Simulation summary

Task: estimate the DFT (PBE) result for marcasite-type ruthenium diantimonide [Pnnm, orthorhombic] (biaxial ε∥ = -0.75%, (100) plane) (remark: without LO-TO splitting).
Answer: highest Γ-point phonon frequency 237 1/cm

Q: What does PET-OMAD-S (machine-learned potential) give for Be2RuPt [P4/mmm]?
A: The stiffness matrix element C44 is 102.0 GPa, the Voigt-Reuss-Hill Poisson ratio ν_VRH is 0.302, the longitudinal sound speed in the polycrystalline material is 5.362 km s⁻¹, the S-wave velocity of the polycrystalline material is 2.853 km s⁻¹ and the Debye temperature derived from elastic moduli is 429.4 K.

Q: What does DFT (PBE) give for a freestanding sheet of Mo2Nb2S5Se3?
A: The theoretical band-gap energy is 0.0 eV.

Task: estimate the DFT (r2SCAN) result for In2Al4P3As3 [Cm].
Answer: mh* (harmonic average over directions) 0.288 m_0

Task: estimate the DFT (PBE) result for Nb8AsP7 [C2, monoclinic] (ε = +1.5% along [100], all other strain components zero).
Answer: mean NN distance 2.543 angstrom, distance from arsenic to the closest atom in its first coordination shell 2.604 angstrom and distance from arsenic to the furthest atom in its first coordination sphere 2.606 angstrom

Q: What does DFT (PBE) give for Zn5CuFe6B3 [Cmcm, orthorhombic]?
A: The formation energy is -0.1 eV atom⁻¹.

Task: estimate the SevenNet-0 (machine-learned potential) result for SnTiPb2O6 [P4/mmm, tetragonal].
Answer: stiffness matrix element C44 82.26 GPa

Q: What does MACE-MPA-0 (machine-learned potential) give for MoTiN2 [P6_3/mmc, hexagonal] (biaxial ε∥ = +1%, (0001) plane)?
A: The elastic strain energy is 4.395 meV/atom and the average of the two in-plane principal stresses (tension taken as positive) is 6.970 GPa.